Computed values

| crystal | space group | case | method | result |
|---|---|---|---|---|
| Zr2Ge | I4/mcm | - | MACE-MPA-0 (machine-learned potential) | atomic volume 20.1 Å³/atom |
| In2AlGaB2Sb6 | P1 | - | DFT-PBEsol | θ$_{D}$ from the mean sound velocity 267.9 K |
| NaBa2TlI6 | R3 | - | DFT-PBEsol | C33 14.22 GPa; C44 4.18 GPa; ν$_{H}$ 0.399; polycrystalline longitudinal elastic wave velocity v$_{l}$ 1.980 km/s; polycrystalline transverse sound velocity 0.813 km/s; θ$_{D}$ from the mean sound velocity 76.04 K |
| cubic Zr$_{3}$Au | No. 223 | constrained to the Ti$_{3}$Au lattice | DFT-HSE06 | density of states within about 0.2 eV of the Fermi energy 0.669 states/eV per atom |